Computed values

- aqueous cleavage of the Ge-Ge bond of Ge(OGeH3)3-GeH3 (a cluster model of germanium under its native oxide) by HF, 3 further explicit waters, etchant at 1 mol/L, associative path: ωB97M-V/C-PCM//B3LYP-D4 (remark: this method missed its lab check; the change with temperature is unreliable; ωB97M-V's barriers for Ge and SiGe are far above those from measured etch rates) decadic logarithm of the Eyring–Polanyi rate per bond in s⁻¹ at 80 °C with etchant at 1 mol dm⁻³ -13.9
- aqueous cleavage of the Si-Si bond of SiH(OSiH3)(SiH3)-SiH3 (a cluster model of silicon's native oxide) by HF with H3O⁺, 3 further explicit waters, etchant at 1 mol/L, its parts already together, direct path with no adduct: LC-ωPBE-D3(BJ)/SMD//B3LYP-D4 (remark: this method missed its lab check; the change with temperature is unreliable) lg(k/s⁻¹) per bond from Eyring theory at 80 °C and c(preassociated etchant) = 1 mol/L -9.6
- the aqueous cleavage of the Al-O bond of [Al(OH)3-OSi(OH)3]⁻ (a cluster model of a silicate of Al) by HCl, 3 further explicit waters, etchant at 1 mol/L, its parts already together, a path on which the metal first binds the new group: ωB97M-V/SMD//B3LYP-D4 (remark: this method missed its lab check; the metal has fewer neighbors than in many solids, so may react far more easily than its film; the metal may hold too few waters; ωB97M-V's barriers on metals are below measured ones; forms with a further bridge, which can be much lower, were left out) lg(k/s⁻¹) per bond from Eyring theory at 25 °C and c(preassociated etchant) = 1 mol/L 4.1
- the aqueous cleavage of the Si-O bond of SiF3-OSiH3 (a cluster model of SiO2) by F⁻, 6 further explicit waters, etchant at 1 mol/L, associative path: LC-ωPBE-D3(BJ)/SMD//B3LYP-D4 (remark: this method missed its lab check; the change with temperature is unreliable) decadic logarithm of the Eyring–Polanyi rate per bond in s⁻¹ at 80 °C with etchant at 1 mol dm⁻³ 7.8
- reaction of H$_3$PO$_4$ with Ge(OH)$_3$–OGe(OH)$_3$ (model compound for GeO$_2$) that cleaves the Ge–O linkage in aqueous solution, 2 further explicit waters, etchant at 1 mol/L, associative path: ωB97M-V/C-PCM//B3LYP-D4 (remark: this method missed its lab check; the change with temperature is unreliable) decadic logarithm of the Eyring–Polanyi rate per bond in s⁻¹ at 80 °C with etchant at 1 mol dm⁻³ 6.1, decadic logarithm of the Eyring–Polanyi rate per bond in s⁻¹ at 160 °C with etchant at 1 mol dm⁻³ 5.1
- GeH$_2$(OH)-GeH$_3$/H2O etch reaction (germanium cluster model, Ge-Ge bond breaking, NH$_3$-assisted, aqueous), 3 further explicit waters, etchant at 1 mol/L, associative path: PBE0-D3(BJ)/SMD//B3LYP-D4 (remark: this method missed its lab check; the change with temperature is unreliable; ωB97M-V's barriers for Ge and SiGe are far above those from measured etch rates) decadic logarithm of the Eyring–Polanyi rate per bond in s⁻¹ at 80 °C with etchant at 1 mol dm⁻³ -4.6
- oxidation of the Ge-H bond of GeH$_3$-H by H$_2$O$_2$ in aqueous HCl, 3 further explicit waters, etchant at 1 mol/L, its parts already together, one-step oxidation: r²SCAN-D4/SMD//B3LYP-D4 (remark: this method missed its lab check; the change with temperature is unreliable; B3LYP-D4 and ωB97M-V disagree, so the saddle may be misplaced; ωB97M-V's barriers for Ge and SiGe are far above those from measured etch rates) lg(k/s⁻¹) per bond from Eyring theory at 80 °C and c(preassociated etchant) = 1 mol/L 0.4
- Si–Si bond rupture on H₂O attack in aqueous medium (silicon represented by the cluster SiH$_2$(SiH$_3$)–SiH$_3$), 2 further explicit waters, in pure water, direct path with no adduct: r²SCAN-D4/SMD//B3LYP-D4 (remark: this method missed its lab check; the change with temperature is unreliable) lg(k/s⁻¹) per bond from Eyring theory in pure H2O at 80 °C -9.6, lg(k/s⁻¹) per bond from Eyring theory in pure H2O at 160 °C -6.9
- aqueous cleavage of the Ge-Ge bond of GeH2-Ge on an edge of a ten-atom cage cut from germanium and capped with H, as on a (100) face (a cluster model of germanium) by OH⁻, 3 further explicit waters, etchant at 1 mol/L, direct path with no adduct: PBE0-D3(BJ)/SMD//B3LYP-D4 (remark: this method missed its lab check; the change with temperature is unreliable; ωB97M-V's barriers for Ge and SiGe are far above those from measured etch rates) decadic logarithm of the Eyring–Polanyi rate per bond in s⁻¹ at 80 °C with etchant at 1 mol dm⁻³ -5.6
- the aqueous oxidation of the Ge-Ge bond of GeH(SiH3)2-GeH3 (a cluster model of SiGe) by peracetic acid, 3 further explicit waters, etchant at 1 mol/L, one-step oxidation: LC-ωPBE-D3(BJ)/SMD//B3LYP-D4 (remark: this method missed its lab check; B3LYP-D4 and ωB97M-V disagree, so the saddle may be misplaced; ωB97M-V's barriers for Ge and SiGe are far above those from measured etch rates) decadic logarithm of the Eyring–Polanyi rate per bond in s⁻¹ at 25 °C with etchant at 1 mol dm⁻³ -18.5
- Si–N bond cleavage by H$_3$PO$_4$ together with H$_3$O⁺ in the silicon nitride cluster model Si(NHSiH$_3$)$_3$-NH$_2$ in aqueous solution, 3 further explicit waters, etchant at 1 mol/L, its parts already together, associative path: PBE0-D3(BJ)/SMD//B3LYP-D4 (remark: this method missed its lab check; the change with temperature is unreliable; ωB97M-V's Si-N barriers are far below those from measured etch rates) lg(k/s⁻¹) per bond from Eyring theory at 160 °C and c(preassociated etchant) = 1 mol/L 9.7
- aqueous cleavage of the Si-N bond of SiCl(OH)2-NHSiH3 (a cluster model of nitride with leftover Cl) by F⁻ with NH4⁺, 3 further explicit waters, etchant at 1 mol/L, its parts already together, associative path: LC-ωPBE-D3(BJ)/SMD//B3LYP-D4 (remark: this method missed its lab check; the change with temperature is unreliable; ωB97M-V's Si-N barriers are far below those from measured etch rates) lg(k/s⁻¹) per bond from Eyring theory at 80 °C and c(preassociated etchant) = 1 mol/L 3.2
- the aqueous oxidation of the Si-H bond of Si(SiH3)2F-H (a cluster model of silicon) by ClO⁻, 3 further explicit waters, etchant at 1 mol/L, multistep oxidation: ωB97M-V/C-PCM//B3LYP-D4 (remark: this method missed its lab check; the change with temperature is unreliable; only the oxidant's O transfer was searched, and its Cl transfer may be much faster) decadic logarithm of the Eyring–Polanyi rate per bond in s⁻¹ at 80 °C with etchant at 1 mol dm⁻³ 3.7
- aqueous oxidation of the Ge-Ge bond of GeH3-GeH3 (a cluster model of germanium) by H2O2 with F⁻, 3 further explicit waters, etchant at 1 mol/L, its parts already together, one-step oxidation: LC-ωPBE-D3(BJ)/SMD//B3LYP-D4 (remark: this method missed its lab check; the change with temperature is unreliable; ωB97M-V's barriers for Ge and SiGe are far above those from measured etch rates) lg(k/s⁻¹) per bond from Eyring theory at 80 °C and c(preassociated etchant) = 1 mol/L -16.3
- Si–Si bond rupture on H₂O attack in aqueous medium (silicon represented by the cluster Si(SiH$_3$)(OH)$_2$–SiH$_3$), 2 further explicit waters, in pure water, direct path with no adduct: PBE0-D3(BJ)/SMD//B3LYP-D4 (remark: this method missed its lab check; the change with temperature is unreliable; a lower path may exist) lg(k/s⁻¹) per bond from Eyring theory in pure H2O at 80 °C -2.6, lg(k/s⁻¹) per bond from Eyring theory in pure H2O at 160 °C -1.2
- aqueous cleavage of the Sn-O bond of Sn(CH3)(OH)2-OSn(OH)2CH3 (a cluster model of a tin-oxo resist) by acetic acid, 3 further explicit waters, etchant at 1 mol/L, a path on which the metal first binds the new group: LC-ωPBE-D3(BJ)/SMD//B3LYP-D4 (remark: this method missed its lab check; the change with temperature is unreliable; rough, as its top isn't a saddle; the metal has fewer neighbors than in many solids, so may react far more easily than its film; the metal may hold too few waters; ωB97M-V's barriers on metals are below measured ones; forms with a further bridge, which can be much lower, were left out) decadic logarithm of the Eyring–Polanyi rate per bond in s⁻¹ at 80 °C with etchant at 1 mol dm⁻³ 7.7